Calculated properties

Compound & Symmetry & Functional & Result \\
\hline
TaSnSi$_8$C$_{10}$ & R3m & PET-MAD-S 1.6 (machine-learned potential) & C44 114.0 GPa \\
BiRuO3 & R3m & MACE-MPA-0 (machine-learned potential) & C44 45.20 GPa; Poisson's ratio (Voigt–Reuss–Hill average) 0.338; longitudinal sound velocity v$_l$ (polycrystalline) 4.445 km s⁻¹; transverse acoustic velocity v$_T$ in polycrystalline form 2.200 km s⁻¹; θ$_D$ from elastic constants 309.0 K \\